[r²SCAN] monoclinic ordered In2S1.5Se1.5 [C2], (100)-oriented surface, 9.8 Å thick film: IP = 6.15 eV
[EV93] cubic ThS2 [Fm-3m], (111)-oriented surface, 11.4 Å thick film: IP = 5.91 eV